Within GGA-PBE, PdPtSi2 (space group P21/m) is found to have an average of the 10 shortest interatomic distances from the Pt site of 2.686 Å.
ordered PtGe0.25Si0.75 (space group Pm) was studied in DFT-LDA, where its average of the 10 shortest interatomic distances from the Pt site equals 2.669 Å.
ordered PtGe0.5Si0.5 (space group P21/m) was studied in GGA-PBEsol, where its average of the 10 shortest interatomic distances from the Pt site equals 2.706 Å.
CoPt3Si4 (space group Pm) was studied in GGA-PBE, where its average of the 10 shortest interatomic distances from the Pt site equals 2.658 Å.
Within GGA-PBEsol, ordered PtNiSi0.5Ge1.5 (space group Pm) is found to have an average of the 10 shortest interatomic distances from the Pt site of 2.674 Å.
PdPt3Ge4 (space group Pm) was studied in GGA-PBE, where its average of the 10 shortest interatomic distances from the Pt site equals 2.773 Å.
PtNi3Si4 (space group Pm) was studied in GGA-PBE, where its average of the 10 shortest interatomic distances from the Pt site equals 2.593 Å.